bixbyite In$_2$O$_3$ (Ia$\bar{3}$), Rh replacing In, charge +2, spin 1, on the In site with 6 O at a mean 2.18 Å, about Ci symmetry, nucleus: In with 6 O at 2.10 to 2.39 Å, 3.37 Å from the atom with the most spin, mean of 2 alike by r2SCAN on HSE06 geometries (remark: the isotropic part lacks core polarization) → isotropic part of the ¹¹⁵In hyperfine interaction 4.70 MHz, axial hyperfine parameter b for indium-115 (with A∥ = a + 2b) 3.20 MHz